Simulation summary

triclinic CaBi$_2$F$_{12}$ (space group P$\bar{1}$) by r2SCAN+rVV10 -> second-order elastic constant C$_{24}$ -1.2 GPa, second-order elastic constant C$_{25}$ -2.8 GPa, second-order elastic constant C$_{26}$ 1.2 GPa, second-order elastic constant C$_{34}$ -2.5 GPa, second-order elastic constant C$_{35}$ -0.7 GPa, second-order elastic constant C$_{36}$ 3.0 GPa
monoclinic CuSeF (space group C2/m) by r2SCAN+rVV10 -> second-order elastic constant C$_{44}$ 16.3 GPa, second-order elastic constant C$_{55}$ 17.9 GPa, second-order elastic constant C$_{66}$ 9.0 GPa, second-order elastic constant C$_{15}$ -9.8 GPa, second-order elastic constant C$_{25}$ 2.0 GPa, second-order elastic constant C$_{35}$ -1.0 GPa
monoclinic Rb$_2$Ca$_3$Br$_8$ (space group C2/m) by r2SCAN+rVV10 -> second-order elastic constant C$_{11}$ 21.9 GPa, second-order elastic constant C$_{12}$ 9.4 GPa, second-order elastic constant C$_{13}$ 12.5 GPa, second-order elastic constant C$_{22}$ 23.0 GPa, second-order elastic constant C$_{23}$ 13.6 GPa, second-order elastic constant C$_{33}$ 27.5 GPa
tetragonal Mg$_{12}$In$_3$Ga (space group P4/mmm) by r2SCAN meta-GGA -> second-order elastic constant C$_{11}$ 72.5 GPa, second-order elastic constant C$_{12}$ 31.8 GPa, second-order elastic constant C$_{13}$ 31.4 GPa, second-order elastic constant C$_{33}$ 72.5 GPa, second-order elastic constant C$_{44}$ 24.2 GPa, second-order elastic constant C$_{66}$ 24.8 GPa
tetragonal ScPt$_6$In (space group P4/mmm) by r2SCAN meta-GGA -> second-order elastic constant C$_{11}$ 303 GPa, second-order elastic constant C$_{12}$ 176 GPa, second-order elastic constant C$_{13}$ 178 GPa, second-order elastic constant C$_{33}$ 299 GPa, second-order elastic constant C$_{44}$ 96.9 GPa, second-order elastic constant C$_{66}$ 101 GPa
monoclinic MnP$_4$O$_{11}$ (space group P2$_1$/c) by r2SCAN+U -> second-order elastic constant C$_{44}$ 29.2 GPa, second-order elastic constant C$_{55}$ 26.6 GPa, second-order elastic constant C$_{66}$ 31.5 GPa, second-order elastic constant C$_{15}$ 3.8 GPa, second-order elastic constant C$_{25}$ 8.6 GPa, second-order elastic constant C$_{35}$ 17.1 GPa
rhombohedral BaCa$_2$Ag$_2$Sn$_2$ (space group R$\bar{3}$m) by r2SCAN meta-GGA -> second-order elastic constant C$_{11}$ 92.7 GPa, second-order elastic constant C$_{12}$ 27.9 GPa, second-order elastic constant C$_{13}$ 16.5 GPa, second-order elastic constant C$_{33}$ 56.6 GPa, second-order elastic constant C$_{44}$ 19.6 GPa, second-order elastic constant C$_{14}$ 1.2 GPa
hexagonal NaCe$_3$GeS$_7$ (space group P6$_3$) by r2SCAN meta-GGA -> second-order elastic constant C$_{11}$ 105 GPa, second-order elastic constant C$_{12}$ 35.5 GPa, second-order elastic constant C$_{13}$ 48.5 GPa, second-order elastic constant C$_{33}$ 94.7 GPa, second-order elastic constant C$_{44}$ 40.4 GPa
MgMnCu4Ga2 (space group P4/mmm) by r2SCAN meta-GGA -> second-order elastic constant C$_{11}$ 207 GPa, second-order elastic constant C$_{12}$ 30.0 GPa, second-order elastic constant C$_{13}$ 102 GPa, second-order elastic constant C$_{33}$ 140 GPa, second-order elastic constant C$_{44}$ 81.1 GPa, second-order elastic constant C$_{66}$ 9.3 GPa
ZrO(SO4) (space group C2/c) by r2SCAN meta-GGA -> second-order elastic constant C$_{11}$ 112 GPa, second-order elastic constant C$_{12}$ 60.3 GPa, second-order elastic constant C$_{13}$ 34.3 GPa, second-order elastic constant C$_{22}$ 143 GPa, second-order elastic constant C$_{23}$ 50.5 GPa, second-order elastic constant C$_{33}$ 94.9 GPa
tetragonal Sc$_3$Ir$_2$Zn (space group P4/mmm) by r2SCAN meta-GGA -> second-order elastic constant C$_{11}$ 234 GPa, second-order elastic constant C$_{12}$ 88.6 GPa, second-order elastic constant C$_{13}$ 93.1 GPa, second-order elastic constant C$_{33}$ 177 GPa, second-order elastic constant C$_{44}$ 84.9 GPa, second-order elastic constant C$_{66}$ 76.0 GPa
orthorhombic Sc$_2$Pd$_5$Au (space group Pbam) by r2SCAN meta-GGA -> second-order elastic constant C$_{11}$ 270 GPa, second-order elastic constant C$_{12}$ 88.9 GPa, second-order elastic constant C$_{13}$ 124 GPa, second-order elastic constant C$_{22}$ 271 GPa, second-order elastic constant C$_{23}$ 124 GPa, second-order elastic constant C$_{33}$ 234 GPa
tetragonal Hf$_5$Fe$_4$Pt (space group P4/mmm) by r2SCAN meta-GGA -> second-order elastic constant C$_{11}$ 282 GPa, second-order elastic constant C$_{12}$ 86.1 GPa, second-order elastic constant C$_{13}$ 105 GPa, second-order elastic constant C$_{33}$ 289 GPa, second-order elastic constant C$_{44}$ 58.1 GPa, second-order elastic constant C$_{66}$ 62.3 GPa
orthorhombic RhGa$_3$ (space group Cmcm) by r2SCAN meta-GGA -> second-order elastic constant C$_{11}$ 102 GPa, second-order elastic constant C$_{12}$ 108 GPa, second-order elastic constant C$_{13}$ 100 GPa, second-order elastic constant C$_{22}$ 271 GPa, second-order elastic constant C$_{23}$ 80.4 GPa, second-order elastic constant C$_{33}$ 170 GPa
rhombohedral Mn$_2$Ni$_3$As (space group R$\bar{3}$m) by r2SCAN meta-GGA -> second-order elastic constant C$_{11}$ 257 GPa, second-order elastic constant C$_{12}$ 83.5 GPa, second-order elastic constant C$_{13}$ 104 GPa, second-order elastic constant C$_{33}$ 347 GPa, second-order elastic constant C$_{44}$ 72.4 GPa, second-order elastic constant C$_{14}$ 7.6 GPa
monoclinic Cu$_2$GaSe$_2$S (space group Cc) by r2SCAN meta-GGA -> second-order elastic constant C$_{44}$ 18.1 GPa, second-order elastic constant C$_{55}$ 24.3 GPa, second-order elastic constant C$_{66}$ 31.9 GPa, second-order elastic constant C$_{15}$ 10.0 GPa, second-order elastic constant C$_{25}$ -10.0 GPa, second-order elastic constant C$_{35}$ -1.0 GPa
monoclinic Mg$_2$In$_3$Sn$_4$ (space group C2/m) by r2SCAN meta-GGA -> second-order elastic constant C$_{11}$ 71.5 GPa, second-order elastic constant C$_{12}$ 22.8 GPa, second-order elastic constant C$_{13}$ 29.5 GPa, second-order elastic constant C$_{22}$ 57.2 GPa, second-order elastic constant C$_{23}$ 33.9 GPa, second-order elastic constant C$_{33}$ 34.4 GPa
Ta2Al3 (space group C2/m) by r2SCAN meta-GGA -> second-order elastic constant C$_{44}$ 143 GPa, second-order elastic constant C$_{55}$ 91.6 GPa, second-order elastic constant C$_{66}$ 117 GPa, second-order elastic constant C$_{15}$ 22.3 GPa, second-order elastic constant C$_{25}$ -11.3 GPa, second-order elastic constant C$_{35}$ -2.5 GPa
Hf2AsP (space group P63/mmc) by r2SCAN meta-GGA -> second-order elastic constant C$_{11}$ 220 GPa, second-order elastic constant C$_{12}$ 96.6 GPa, second-order elastic constant C$_{13}$ 104 GPa, second-order elastic constant C$_{33}$ 257 GPa, second-order elastic constant C$_{44}$ 133 GPa
davanite (K$_2$TiSi$_6$O$_{15}$) by r2SCAN meta-GGA -> second-order elastic constant C$_{11}$ 111 GPa, second-order elastic constant C$_{12}$ 65.8 GPa, second-order elastic constant C$_{13}$ 31.0 GPa, second-order elastic constant C$_{22}$ 155 GPa, second-order elastic constant C$_{23}$ 46.6 GPa, second-order elastic constant C$_{33}$ 133 GPa
Zr4AlN2 (space group Cmcm) by r2SCAN meta-GGA -> second-order elastic constant C$_{44}$ 88.8 GPa, second-order elastic constant C$_{55}$ 120 GPa, second-order elastic constant C$_{66}$ 143 GPa
TbMgNi (space group Cmcm) by r2SCAN meta-GGA -> second-order elastic constant C$_{44}$ 44.8 GPa, second-order elastic constant C$_{55}$ 46.3 GPa, second-order elastic constant C$_{66}$ 30.2 GPa
C4H7N8NaO3 (space group P-1) by r2SCAN+rVV10 -> second-order elastic constant C$_{11}$ 29.5 GPa, second-order elastic constant C$_{12}$ 8.3 GPa, second-order elastic constant C$_{13}$ 10.1 GPa, second-order elastic constant C$_{22}$ 97.4 GPa, second-order elastic constant C$_{23}$ 24.3 GPa, second-order elastic constant C$_{33}$ 65.1 GPa
monoclinic C$_8$H$_8$OS$_2$ (space group P2$_1$) by r2SCAN+rVV10 -> second-order elastic constant C$_{11}$ 19.7 GPa, second-order elastic constant C$_{12}$ 9.7 GPa, second-order elastic constant C$_{13}$ 6.2 GPa, second-order elastic constant C$_{22}$ 17.3 GPa, second-order elastic constant C$_{23}$ 9.7 GPa, second-order elastic constant C$_{33}$ 27.8 GPa